First-principles data

Al/Co-terminated CoAl(110) with adsorbed CH$_{3}$N(CH$_{3}$)CH$_{2}$CHN(CH$_{3}$)CH$_{3}$ / rev-vdW-DF2 / adsorbate C–C bond length 1.55 Å
bare RuAl(110), C atom (in CH3Ga; bonded to 3 H and Ga) of reacted GaMe3 (split into CH3Ga (on Ru), CH3 (on Ru) and CH3 (on Al and Ru)), coverage 1.00 per nm² / PBEsol ΔSCF on r²SCAN+rVV10 geometries (remark: not checked against measurements; other products may be lower) / C 1s XPS chemical shift vs. gas-phase Ga(CH3)3 (C bonded to 3 H and Ga) after adding the surface's pre-adsorption work function -0.96 eV
gas-phase reaction between SiH$_{2}$(CH$_{3}$)$_{2}$ and OH yielding SiH$_{2}$(CH$_{2}$)(CH$_{3}$) and H$_{2}$O by abstraction / r²SCAN-D4//ωB97X-D3(BJ) (remark: the same calculation in ωB97M-V missed its lab check on activation energies) / activation enthalpy ΔH‡ at 298 K for the doublet pathway from isolated reactants -22.3 kJ mol⁻¹
amorphous InGaZnO4 of low density (4.75 g/cm³), O atom (bonded to 1 Ga and 2 Zn at 1.87 to 1.98 Å), defect-free, quenched sample 4 / r²SCAN with semicore states (remark: such values missed their lab check; a learned potential made the glass) / ¹⁷O quadrupolar coupling constant C_Q 4.46 MHz
isolated neutral Li–Ar atom pair, lowest state found, head-on (180° c.m. scattering), c.m. energies / scalar-relativistic PBE0 (remark: not checked against measurements) / distance of closest approach at 1 eV 1.819 Å / distance of closest approach at 3 eV 1.540 Å / distance of closest approach at 10 eV 1.244 Å / distance of closest approach at 30 eV 0.959 Å / distance of closest approach at 100 eV 0.624 Å / distance of closest approach at 300 eV 0.4127 Å
C_N in the TiN(001)–m-HfO$_{2}$(010)–TiN(001) capacitor stack, in the interfacial atomic layer of the electrode at interface 1, 5 Ti nearest neighbours, areal density 9.4×10¹³ cm⁻² / LAK (remark: one site in one model; not checked against measurements) / E$_{form}$ at the electrode E$_{F}$ vs. graphite and molecular N$_{2}$ 2.09 eV
dissociation of adsorbed N$_{2}$H$_{4}$ into 2 adsorbed NH$_{2}$ on Ru(0001) / harmonic transition-state theory on optB88-vdW//rev-vdW-DF2 (remark: the same calculation in rev-vdW-DF2 missed its lab check on barriers) / log₁₀ of the forward rate constant k$_{f}$ (s⁻¹) at 200 °C 11.0 / log₁₀ of the forward rate constant k$_{f}$ (s⁻¹) at 300 °C 11.4 / log₁₀ of the forward rate constant k$_{f}$ (s⁻¹) at 400 °C 11.7 / log10 of the reverse rate constant in s⁻¹ at 300 °C, per site at unit coverages -4.0 / log10 of the reactive sticking coefficient at 300 °C 0.0
SiO$_{2}$ on strained Si$_{0.75}$Ge$_{0.25}$(001) lattice-matched in plane to Si, mean line of the regular Si atoms inside the amorphous SiO2 in a stack / r²SCAN ΔSCF on HSE06 geometries (remark: one small model of the interface; the alloy is an ordered stand-in; includes this model's interface dipole) / binding energy E$_{b}$ of silicon 2p electrons from the top of the Si$_{0.75}$Ge$_{0.25}$ valence band, anchored to one experimental line 103.83 eV
(0001) surface of β-Si$_{3}$N$_{4}$ bearing 6.0 NH$_{2}$ and 6.0 NH per square nanometer, band of the scissor of NH2 bonded to Si (3 modes per cell) at the reacting site after the step N-H* + Hf(NEtMe)4 → N-Hf(NEtMe)3* + HNEtMe, supercell cross-section 1.5 nm² / DFT-PBEsol (remark: such values missed their lab check in r2SCAN+rVV10; the product may have lower forms) / intensity-weighted mean harmonic frequency 1467 cm-1
H atom transfer from adsorbed CH$_{3}$CHC to the Si-terminated (112) surface of tetragonal MoSi$_{2}$, leaving CH$_{2}$CHC* / harmonic transition-state theory on rev-vdW-DF2 (remark: this method missed its lab check on barriers) / log10 of the reverse rate constant in s⁻¹ at 300 °C, per site at unit coverages 3.8
hydroxylated monoclinic HfO2(001), with 7.6 bridging OH per nm², surface O atom (bonded to 2 Hf, and to Si of the adsorbate; level with the adsorbate-free surface's top heavy atom) beside the adsorbed product of the step O-H* + SiMe3(NMe2) → O-SiMe3* + HNMe2, coverage 0.95 per nm² / r²SCAN on r²SCAN+rVV10 geometries (remark: the product may have lower forms) / Q$_{Bader}$ of O (ground state) -1.49 e / Bader charge on core-ionised O, counting the hole's positive charge -0.89 e
benzene adsorbed on bare anatase TiO2(101), coverage 0.86 per nm², intact / HSE06-D3//r²SCAN+rVV10 / electronic adsorption energy ΔE$_{ads}$, exothermic negative -0.74 eV